{"compound": "Fe2Co", "space_group": "Cmcm", "method": "r2SCAN meta-GGA", "volume [Å³ per atom]": 11.5}